amorphous InGaZnO4 quenched at 3 K/ps, O atom (bonded to 1 In, 1 Ga and 2 Zn; 2.98 Å from the defect) at interstitial H (charge -1; as a hydroxyl; nearest metals Zn at 2.5 Å, Zn at 2.6 Å, Ga at 2.7 Å, Zn at 2.8 Å and Ga at 3.2 Å) by LAK on r2SCAN geometries (remark: such values missed their lab check; a learned potential made the glass; metals trap two of the electrons, and in HSE06 such forms are almost never as stable as charge +1; includes a lasting rearrangement of the glass) → ¹⁷O quadrupole coupling constant (C_Q) -2.69 MHz
amorphous In2O3, O atom (bonded to 3 In at 2.04 to 2.11 Å), defect-free, quenched sample 2 by HSE06 on r2SCAN geometries (remark: such values missed their lab check; a learned potential made the glass; the sign means little, as η is near 1) → ¹⁷O quadrupole coupling constant (C_Q) -3.83 MHz
amorphous In-Ga mixed oxide with a molar In-to-Ga ratio of 1:5, O atom (bonded to 3 Ga; 3.11 Å from the defect) at an O vacancy (charge 0; the missing O was bonded to 3 Ga; nearest metals Ga at 1.5 Å, Ga at 1.6 Å, Ga at 2.2 Å, Ga at 3.5 Å and Ga at 3.9 Å) by HSE06 on r2SCAN geometries (remark: such values missed their lab check; a learned potential made the glass) → ¹⁷O quadrupole coupling constant (C_Q) -5.14 MHz
amorphous In-Ga-Zn oxide (In:Ga:Zn = 4:2:3), O atom (bonded to 1 In and 3 Zn; 2.79 Å from the defect) at interstitial H (charge -1; as H on metal; nearest metals In at 1.7 Å, In at 2.4 Å, In at 3.1 Å, Zn at 3.3 Å and Zn at 3.6 Å) by LAK on r2SCAN geometries (remark: such values missed their lab check; a learned potential made the glass; usually not the lowest form at this charge; the sign means little, as η is near 1) → ¹⁷O quadrupole coupling constant (C_Q) -1.55 MHz
amorphous Ga-Zn oxide (Ga:Zn = 1:5), O atom (bonded to 4 Zn; 2.87 Å from the defect) (the higher in coupling of 2 such) at an O vacancy holding two H (charge +2; as one H on metal and a hydroxyl; the missing O was bonded to 2 Ga and 1 Zn; nearest metals Ga at 1.4 Å, Zn at 1.9 Å, Ga at 2.3 Å, Zn at 3.6 Å and Zn at 3.6 Å) by HSE06 on r2SCAN geometries (remark: such values missed their lab check; a learned potential made the glass; includes a lasting rearrangement of the glass) → ¹⁷O quadrupole coupling constant (C_Q) 1.72 MHz
amorphous In-Ga-Zn oxide (In:Ga:Zn = 1:1:2), O atom (bonded to 1 In, 1 Ga and 1 Zn; 3.13 Å from the defect) at an O vacancy (charge 0; the missing O was bonded to 1 Ga and 2 Zn; nearest metals Ga at 1.5 Å, Zn at 1.6 Å, Zn at 1.7 Å, Zn at 3.2 Å and Ga at 3.3 Å) by DFT (r2SCAN) (remark: such values missed their lab check; a learned potential made the glass) → ¹⁷O quadrupole coupling constant (C_Q) 5.71 MHz, quadrupolar asymmetry parameter η_Q 0.19
amorphous In-Ga oxide (In:Ga = 1:2), O atom (bonded to 3 Ga; 2.39 Å from the defect) at an O vacancy holding one H (charge -1; as H on metal; the missing O was bonded to 2 In and 2 Ga; nearest metals Ga at 1.9 Å, Ga at 2.4 Å, In at 2.5 Å, In at 2.6 Å and In at 2.7 Å) by HSE06 on r2SCAN geometries (remark: such values missed their lab check; a learned potential made the glass; metals trap two of the electrons, and in HSE06 such forms are almost never as stable as charge +1) → ¹⁷O quadrupole coupling constant (C_Q) 3.21 MHz
a-InGaZnO (In:Ga:Zn = 3:1:2), O atom (bonded to 2 In and 1 Ga at 1.82 to 2.04 Å), pristine structure from quench run 3 by DFT (r2SCAN) (remark: such values missed their lab check; a learned potential made the glass) → ¹⁷O quadrupole coupling constant (C_Q) 5.52 MHz, quadrupolar asymmetry parameter η_Q 0.37